Crystal & Symmetry & Functional & Mean atomic volume [A^3/atom] \\
\hline
VW & P4/nmm & DFT (PBEsol) & 14.3 \\